Calculated properties

formula, space group, method, remark, result
CaInIrO6 (calcium indium iridium oxide), "P-31c, #163", DFT-r2SCAN, -, atomic volume 13 A^3/atom
NaPd2Ge2 (sodium palladium germanide), "I4/mmm, #139", DFT-r2SCAN, -, "real part of the dielectric function at 633 nm -6.8; optical dielectric constant (imaginary part, 633 nm) 11"
In2UI4Cl2, "C2/m, #12", r2SCAN+rVV10 shifted to the HSE06 gap, -, "refractive index extrapolated to infinite wavelength 2.16; electronic part of the relative permittivity (εel) 4.67; index of refraction at 589 nm 2.27; birefringence in the long-wavelength limit 0.066; Δn(589 nm) 0.077; E_onset (direct absorption, α = 1/μm) 2.45 eV"
Mg(VO)2(PO4)2, "C2, #5", r2SCAN+U, -, Weiss temperature θW 2.5 K
CrNiAl12 intermetallic, "Amm2, #38", DFT-r2SCAN, -, minimum chromium–aluminum bond distance d_min 2.47 Å; minimum nickel–aluminum bond distance d_min 2.47 Å
Tl2SeBr2Cl4, "I4/mmm, #139", r2SCAN+rVV10, -, minimum selenium–chlorine bond distance d_min 2.41 Å; minimum selenium–bromine bond distance d_min 2.57 Å; minimum thallium–bromine bond distance d_min 3.50 Å
Na4Sr2SiP4, "Cc, #9", DFT-r2SCAN, -, principal component of the electric field gradient at the silicon site 1.10 ×10²¹ V/m²; (Vxx − Vyy)/Vzz at the Si site 0.96
C2H4N6O4, P-1, r2SCAN+rVV10, -, minimum hydrogen–nitrogen bond distance d_min 1.02 Å; minimum oxygen–nitrogen bond distance d_min 1.22 Å; NN N–N separation 1.32 Å; minimum carbon–nitrogen bond distance d_min 1.33 Å
Ti2Ni2PdPtAl2, "P-4m2, #115", DFT-r2SCAN, -, imaginary part of the dielectric constant due to interband transitions at 3 eV 18; imaginary part of the dielectric constant due to interband transitions at 5 eV 8.1
Sr3Cu2RhO9 (strontium copper rhodium oxide), "P-3m1, #164", DFT-r2SCAN, "With all its spins parallel, the crystal lies 35 meV per spin above this order in r2SCAN, which is far less than in the model. So its spins don't follow the model, and none of these values can be relied on", Weiss temperature θW -157 K
CuPt4Se8 (copper platinum selenide), "F-43m, #216", DFT-r2SCAN, -, Bader volume averaged over Cu sites 16.5 Å3; Bader volume averaged over Pt sites 17.7 Å3; Bader volume averaged over Se sites 24.8 Å3
ordered LaNiGe0.5Si0.5, "P-6m2, #187", DFT-r2SCAN, "metallic, and in good metals electrons carry most of the heat", "κe at 300 K (Wiedemann–Franz, PBEsol) 13 W/mK; Pugh's ductility index (B/G) 3.09; speed of sound (longitudinal) 4.53 km s⁻¹; vt 2.15 km s⁻¹; mean sound velocity vm 2.42 km s⁻¹; Debye temperature TD 261 K; amorphous limit of the lattice thermal conductivity 0.65 W/mK"
RaSr2Mn2Si4O14, "C2, #5", r2SCAN+U, -, abs(m_spin) on Mn (SOC) 3.32 μB; total spin mag. moment incl. SO coupling 8.00 μB per formula unit
Mg2FeO4 (magnesium iron oxide), "Cmmm, #65", DFT-HSE06, -, "calculated smallest direct band-gap energy Eg,dir 3.19 eV"
C18H18N4O4, "P-1, #2", r2SCAN+rVV10, -, electron effective mass at 31° from [1−11] 5.0 m_0; electron effective mass me* (7° off the b-axis) 8.8 m_0; electron effective mass at 8° from [10−1] 11 m_0
BaSr2CaAu intermetallic, "P4/mmm, #123", DFT-r2SCAN, -, λ at the reflectance dip 430 nm; reflectivity at the dip 47 %
KCuThS3 (potassium copper thorium sulfide), "Cmcm, #63", DFT-r2SCAN, -, single-crystal elastic constant C44 3.3 GPa; single-crystal elastic constant C55 30.4 GPa; single-crystal elastic constant C66 18.2 GPa
trisodium dithiophosphate (Na3PO2S2), "Pbca, #61", r2SCAN shifted to the HSE06 gap, -, refractive index extrapolated to infinite wavelength 1.78; electronic part of the relative permittivity (εel) 3.16; index of refraction at 589 nm 1.82; birefringence in the long-wavelength limit 0.108; Δn(589 nm) 0.121; Abbe number Vd 30
Ra3P6O6N8, "P-3, #147", DFT-r2SCAN, -, principal component of the electric field gradient at the phosphorus site 4.28 ×10²¹ V/m²; (Vxx − Vyy)/Vzz at the P site 0.25; principal component of the electric field gradient at the oxygen site 8.63 ×10²¹ V/m²; (Vxx − Vyy)/Vzz at the O site 0.08; O quadrupolar coupling constant CQ (absolute value) 5.34 MHz; highest pure quadrupole resonance frequency of oxygen 1.60 MHz
ScCu2Zn9, I41/amd, DFT-r2SCAN, -, "real part of the dielectric function at 633 nm -5.1; optical dielectric constant (imaginary part, 633 nm) 28"
LiAu2Zn2 intermetallic, "C2/m, #12", DFT-r2SCAN, -, N(EF) 0.25 per eV per atom
RbTlMgF6 (rubidium thallium magnesium fluoride), "Imma, #74", r2SCAN + spin-orbit coupling, -, hole-band spin splitting 0.00 meV; valence-band spin-splitting coefficient α 0.00 eV Å; conduction-band spin splitting Δc 0.00 meV; k-linear conduction-band spin-splitting coefficient 0.00 eV Å
CaGeF4, "Amm2, #38", DFT-HSE06, -, calculated band gap 5.2 eV
VRu3 intermetallic, "P6_3/mmc, #194", DFT-r2SCAN, -, partial DOS of V 3d states at EF per eV and V atom 1.43; partial DOS of Ru 4d states at EF per eV and Ru atom 1.04